DFT results

Within TASK on r2SCAN+rVV10 geometries, (001)-oriented polar orthorhombic Hf0.5Zr0.5O2 (space group Pca2_1) between short-circuited (110)-oriented tungsten electrodes (8 cation planes thick, ordered alloy, bcc W strained to fit the film, abrupt single-domain model, polarization counted from cubic fluorite, with Ta in place of all the outermost cations and 1/2 O added for each outermost cation at its top interface, polarized toward the top interface) (remark: not checked against measurements) is found to have an out-of-plane electric field E_film (negative if opposed to the polarization P) of -1.1 MV/cm.